Computed values

Crystal  Symmetry  Functional  Result
silver scandium uranium selenide AgScUSe₄  Imma  r²SCAN+rVV10  effective mass of holes in the b direction 0.81 m₀; m_h* along c 3.7 m₀; m_h* (∥ a) 7.2 m₀
MnV(PO₄)₂F₂  P1̄  r²SCAN+U  effective mass of holes in the b direction 2.0 m₀; effective mass of holes at 6° to the bc-plane normal 15 m₀; effective hole mass along a direction tilted 12° from the normal to the a–b plane 39 m₀
magnesium orthosilicate  I4̄2d  r2SCAN  m_h* (ab plane) 4.1 m₀; m_h* along c 17 m₀
ordered SnSe₁.₅S₀.₅  P1̄  r²SCAN+rVV10  effective mass of holes at 24° to the c-axis 0.77 m₀; effective mass of holes at 15° to the bc-plane normal 1.1 m₀; hole effective mass at 14° from the b axis 1.4 m₀
cesium potassium beryllium bromide CsKBeBr₄  P2₁/m  r²SCAN+rVV10  effective mass of holes in the b direction 0.86 m₀; m_h* (∥ a) 4.3 m₀; out-of-plane hole effective mass (⊥ ab) 16 m₀
Rb₂HgBr₃Cl  Immm  r²SCAN+rVV10  effective mass of holes in the b direction 0.29 m₀; m_h* (∥ a) 0.56 m₀
barium lanthanum niobium oxide Ba₃LaNb₃O₁₂  R3m  r2SCAN  m_h* (ab plane) 4.0 m₀; m_h* along c 5.0 m₀
magnesium nickel fluoride MgNi₂F₆  P3̄1m  r²SCAN+U  m_h* (ab plane) 20 m₀
Li4BiGaO6  C2  r2SCAN  effective mass of holes at 3° to the c-axis 1.8 m₀; effective mass of holes in the b direction 3.5 m₀; effective mass of holes at 3° to the bc-plane normal 4.0 m₀
Rb₄As₂O₇  C2  r2SCAN  m*_h (∥ [101̄]) 9.0 m₀; effective mass of holes in the b direction 16 m₀; hole effective mass at 21° from [101] 48 m₀
indium gallium tin sulfide InGaSn₂S₅  Cmc2₁  r²SCAN+rVV10  m_h* along c 0.41 m₀; m_h* (∥ a) 0.80 m₀; effective mass of holes in the b direction 1.0 m₀
actinium sulfide AcS₂  P2₁/c  r²SCAN+rVV10  m_h* along c 0.37 m₀; effective mass of holes in the b direction 0.55 m₀; m_h* (∥ a) 5.7 m₀
rubidium silver iodide RbAgI₂  Cmcm  r²SCAN+rVV10  m_h* along c 0.43 m₀; m_h* (∥ a) 4.3 m₀
C14H12F2MgO6  P21/c  r²SCAN+rVV10  m_h* along c 19 m₀; effective mass of holes in the b direction 42 m₀
cesium silver scandium chloride Cs₃Ag₂ScCl₈  P3̄m1  r²SCAN+rVV10  m_h* (ab plane) 11 m₀; m_h* along c 7.8 m₀
yttrium oxyfluoride  P2₁/c  r2SCAN  effective mass of holes in the b direction 1.1 m₀; m_h* along c 1.7 m₀
Na3FeSe3  P21/c  r2SCAN  m* of holes at 3° from the a-axis 1.4 m₀; effective hole mass along a direction tilted 3° from the normal to the a–b plane 3.9 m₀; effective mass of holes in the b direction 7.3 m₀
titanium(III) metaphosphate  Cc  r²SCAN+U  effective mass of holes at 4° to the c-axis 10 m₀
strontium calcium lead selenide SrCa₂PbSe₄  P2/m  r²SCAN+rVV10  hole effective mass at 9° from [101] 0.47 m₀; effective mass of holes in the b direction 0.94 m₀; hole effective mass at 9° from [101̄] 5.8 m₀
rubidium copper silver phosphide Rb₄CuAgP₂  C2/m  r²SCAN+rVV10  m_h* (⊥ bc plane) 2.5 m₀; effective mass of holes in the b direction 3.3 m₀; m_h* along c 4.1 m₀
rubidium silver cadmium sulfide RbAgCdS₂  Cmme  r²SCAN+rVV10  effective mass of holes in the b direction 0.56 m₀; m_h* (∥ a) 1.2 m₀; m_h* along c 2.6 m₀
potassium zinc chloride KZn₂Cl₅  P2₁/m  r²SCAN+rVV10  effective hole mass along a direction tilted 6° from the normal to the a–b plane 3.4 m₀; m* of holes at 6° from the a-axis 6.6 m₀; effective mass of holes in the b direction 29 m₀
ordered BPNBr₂Cl₃  Cmce  r²SCAN+rVV10  effective mass of holes in the b direction 5.7 m₀; m_h* (∥ a) 7.7 m₀
bismuth aluminum bromide Bi₅Al₃Br₁₂  R3̄c  r²SCAN+rVV10  m_h* (ab plane) 6.9 m₀; m_h* along c 4.0 m₀
rubidium lead manganese chloride RbPbMn₂Cl₈  P3̄  r²SCAN+U+rVV10  m_h* (ab plane) 5.5 m₀; m_h* along c 4.8 m₀
lanthanum copper manganese oxide La₂CuMnO₆  C2/m  r²SCAN+U  m_h* (⊥ bc plane) 0.39 m₀; m_h* along c 4.0 m₀; effective mass of holes in the b direction 4.2 m₀
francium uranium sulfide Fr₂U₃S₈  C2/m  r²SCAN+rVV10  effective mass of holes in the b direction 1.3 m₀
KMnScS3  Cmcm  r2SCAN  effective mass of holes in the b direction 1.9 m₀; m_h* along c 3.3 m₀; m_h* (∥ a) 10 m₀
CsW(PO₄)₂  C2/m  r²SCAN+U  m_h* (∥ a) 14 m₀; effective mass of holes in the b direction 15 m₀
C₈H₁₈N₄O₆  P2₁/c  r²SCAN+rVV10  m_h* (∥ a) 9.7 m₀; effective mass of holes in the b direction 29 m₀; out-of-plane hole effective mass (⊥ ab) 37 m₀
strontium yttrium gallium oxide Sr₆Y₂Ga₄O₁₅  C2  r2SCAN  effective mass of holes at 11° to the c-axis 6.7 m₀; effective mass of holes at 11° to the bc-plane normal 22 m₀; effective mass of holes in the b direction 31 m₀
YBi(BO₃)₂  R3̄  r2SCAN  m_h* (ab plane) 2.1 m₀; m_h* along c 2.8 m₀